Calculations on Ta on Ga's site in GaAl3P4 (P-43m) (an ordered alloy) with r²SCAN yield a net atomic charge of Ta from Bader analysis, defect charge state +2 of 1.77 e, a net atomic charge of Ta from Bader analysis, defect charge state +1 of 1.61 e and a net atomic charge of Ta from Bader analysis, defect charge state 0 of 1.41 e.

Calculations on the Ta_i defect in HfZrO4 (HZO) (P-1, #2) (ordered alloy) with r²SCAN yield a net atomic charge of Ta from Bader analysis, defect charge state 0 of 1.40 e and a net atomic charge of Ta from Bader analysis, defect charge state -1 of 1.27 e.